DFT results

- orthorhombic Be2CuScTe4 in Ama2: DFT-r2SCAN ΔEf -0.6 eV/atom